Calculated properties

DFT-LDA run on parallel bilayer of WSi2N4 on MoSi2N4 sliding from AbBcBbA BcCaCcB to AbBcBbA CaAbAaC stacking, stacking written from the bottom layer up, anion sites capitalized, lattice mismatch fully accommodated by strain (remark: not checked against measurements) finished: lattice constant = 2.882 Å, shift in the vacuum electrostatic potential step, Δ(V_above − V_below) = -275.8 mV, out-of-plane 2D switchable polarisation (magnitude of ΔPz/2) = 1.221 pC/m, sliding barrier (out of AbBcBbA CaAbAaC stacking) = 9.89 meV per unit cell, sliding barrier per area (out of AbBcBbA CaAbAaC stacking) = 1.375 meV/Å², sliding barrier (out of AbBcBbA BcCaCcB stacking) = 9.83 meV per unit cell
ωB97M-V/C-PCM//B3LYP-D4 run on aqueous oxidation of the Si-Si bond of Si(SiH3)(CH3)(OH)-SiH3 (a cluster model of silicon with carbon) by peracetic acid, stepwise oxidation mechanism, 3 additional explicit waters, etchant concentration 1 mol/L (remark: this method missed its lab check) finished: free energy of activation ΔG_act (25 °C, max. rise from reactants or any prior minimum) = 103.7 kJ mol⁻¹, log10 of the pseudo-first-order Eyring rate constant per bond in s⁻¹ at 25 °C and 1 mol/L etchant = -5.4
r²SCAN-D4//ωB97X-D3(BJ) run on gas-phase ion-pair formation e⁻ + MoMeCl3 → MoCl3⁻ + CH3⁺ + e⁻ (remark: not checked against measurements) finished: thermochemical threshold Eth(0 K) = 10.14 eV
r²SCAN+rVV10 run on unsupported (010) nanosheet comprising 8 cationic layers of orthorhombic Pca21-ZrO₂, polar c axis, coverage of 2 H₂O per 27 Å² on each face (remark: not checked against measurements) finished: average bond length of 4-fold coordinated surface O = 2.18 Å, average q_Bader of surface O bound to 4 cations = -1.35 e, average bond length of surface OH bonded to 1 metal atom = 2.00 Å, average Bader charge per surface OH with 1 cation neighbor = -0.66 e, mean cation–OH bond distance for 2-fold coordinated OH at the surface = 2.17 Å, Bader group charge averaged over surface OH species with 2-fold cation coordination = -0.69 e
optB88-vdW//rev-vdW-DF2 run on the reaction SiH3CH2CHCH2* → CH2CHCH2* + SiH3* on Si-terminated CoSi2(111) (remark: not checked against measurements) finished: reaction energy with each species adsorbed separately = -0.68 eV
DD-PBE0 on HSE06 geometries run on quartz (SiO₂) (No. 154), B at the Si position neighboring Ga at the Si position, charge -1, spin 1/2, about C1 symmetry, nucleus: Si with 4 O at 1.60 to 1.62 Å, 3.56 Å from the atom with the most spin (remark: the isotropic part lacks core polarization) finished: isotropic hyperfine interaction with the ²⁹Si nucleus = 0.97 MHz, b(²⁹Si) (A∥ = a + 2b) = -0.46 MHz
B3LYP-D4/C-PCM run on first intermediate in the aqueous cleavage of the Si-N bond of Si(OH)2-NH in the ring Si(OH)2NH(SiH2NH)2 (a cluster model of silicon nitride) by water (helped by H3PO4), 3 further explicit waters, etchant at 1 mol/L, associative path; at this point: adduct finished: d(Si–N) for the bond to the leaving group = 1.729 Å
r²SCAN+rVV10//rev-vdW-DF2 run on reaction Ir(CH2CHCH2)3(g) + 21/2 O2(g) → Ir(s) + 9 CO2(g) + 9/2 H2(g) + 3 H2O(g) (remark: this method missed its lab check, putting depositions too far uphill) finished: ΔE_elec of reaction = -43.07 eV, reaction free energy at 200 °C with each gas at 1 bar = -46.28 eV, reaction free energy at 300 °C with each gas at 1 bar = -46.85 eV, reaction free energy at 400 °C with each gas at 1 bar = -47.43 eV
a collision-limit estimate on CCSD(T)//PBE0-D3(BJ) run on gas-phase reaction SnMe3(vinyl) → SnMe3 + vinyl (remark: not checked against measurements) finished: log10(k∞,max/s⁻¹) at 200 °C = -17.2, log10(k∞,max/s⁻¹) at 300 °C = -10.9, log10(k∞,max/s⁻¹) at 400 °C = -6.5
r²SCAN run on substitutional Cl on Al sites at the NiAl(110)/3C-SiC(111) interface (Si-terminated SiC), most open Al site, solute density 1/1.16 nm⁻², coincidence cell 10:14, twist 10.9°, ε(SiC) = 1.4%, -0.6% (remark: not checked against measurements; an idealized interface, with no sites tried inside the SiC) finished: ΔE_seg from a substitutional site in bulk NiAl (negative = attractive) = -2.84 eV
DD-PBE0 on HSE06 geometries run on hafnon (HfSiO₄), N at the O position, charge +2, spin 1/2, about C1 symmetry, nucleus: Hf with 7 O at 2.01 to 2.46 Å and 1 N at 2.19 Å, 2.19 Å from the atom with the most spin (remark: a lower, rearranged state exists) finished: spin-up minus spin-down electron count in the atom's Voronoi cell = -0.007 electrons
ωB97M-V/SMD//B3LYP-D4 with no outer waters run on aqueous [TaO(C3H2O4)(OH)2(H2O)]⁻, distorted octahedral, singlet, ligand bound by 2 carboxyl O; ligand, in any protonation state: malonate finished: ligand carboxyl O–Ta Wiberg bond order = 0.48, Ta–O(oxo) WBI = 1.73, lowest Ta–OH WBI = 0.81, highest Wiberg bond index (WBI) between Ta and a hydroxide ligand = 0.82, Wiberg index of the tantalum–water bond = 0.19